- B-Gd2O3: HSE06, on the structure from r²SCAN, of the electrons alone, at long wavelengths refractive index anisotropy (Δn) 0.038, refr. index 2.014 [expt.: refractive index = 2.04 (B-type, at 589 nm, only one index listed)]
- Y3IrO (Cmcm, #63): r2SCAN net magnetization 0.00 μ_B/atom
- Be4WO7 (F-43m, #216): r2SCAN crystallographic density D_x 5.04 g/cm^3, decomposition energy (negative if stable) 36 meV atom⁻¹, cohesive energy 6.31 eV/atom
- CuCd2GaTe4 (I-42m): DD-RSH-CAM with spin-orbit coupling theoretical E_gap 1.41 eV
- AgZn2InS4 (I-42m, #121): AMSET without the carriers' screening of phonons (r²SCAN's bands fitted to HSE06's, with spin-orbit coupling) μ_h (AMSET, 900 K) 5 cm²/Vs, peak thermoelectric power factor (PF) for holes calculated with AMSET at 900 K 13.7 μW/(cm K²), Seebeck coefficient calculated with AMSET at 900 K and a hole concentration of 10¹⁹ cm⁻³ 538 uV/K, peak p-type ZT at 900 K with an assumed lattice thermal conductivity 0.80, μ_h (AMSET, 900 K, second-best axis) 5 cm²/Vs, intrinsic hole–polar-phonon scattering rate at 900 K 319.3 per ps
- Sc5SiS4 (I4/m): r²SCAN, for the best-conducting or the mean polarisation (remark: above a zero of ε1 at 1.67 eV that is too damped to count) lowest plasmon energy (best-conducting or mean polarization) 18.88 eV
- Heusler Ni2MnGe (Fm-3m, #225): r²SCAN, with independent particles film extinction coefficient at 365 nm 2.22, refractive index n of the film at 365 nm 3.16
- LaN2 (C2/c): r2SCAN shear elastic modulus 45 GPa, modulus of elasticity 119 GPa
- ZnSnN2 (P3m1, #156): HSE06 net magnetization 0.00 μ_B/atom
- Sr4GaSi3 (Pmm2, #25): r²SCAN, from the Fermi surface average plasma frequency ω_p 2.20 eV
- Fe13Si2 (P-1), (010) surface: r2SCAN WF 4.29 eV
- CrB-type ScSi (Cmcm, #63): PBEsol volume per atom 17.6 A^3/atom
- BaAg3Al5 (Cmcm, #63), (010)-oriented surface: PBEsol WF 3.79 eV
- BaBiO2(NO3) (Cm, #8): r²SCANh theoretical E_gap 3.26 eV
- Ti3AsN (Cmcm, #63): r2SCAN volume per atom 13.2 A^3/atom
- Y2SeS2 (Pnma): r2SCAN volume per atom 22.7 A^3/atom